- VW8 (I4/mmm): r²SCAN energy of formation -0.05 eV/atom